First-principles data

r²SCAN+rVV10 gives the band of the Si-O stretch of OH bonded to Si (mixed with the motion of the slab's own bonds; the higher in wavenumber of 2 such; 3 modes per cell) at the reacting site after the step O-MoCl4* + BEt3 → O-MoEtCl3* + BEt2Cl (earlier: MoCl5 binds at O-H and loses Cl as HCl) on α-cristobalite SiO2(101) with 4.9 single silanols per nm² (1.6 nm² cell) (remark: such values missed their lab check in r2SCAN+rVV10; the product may have lower forms) a position of the band's lowest-lying mode in the harmonic approximation of 960 1/cm and a highest harmonic frequency in the band of 973 1/cm.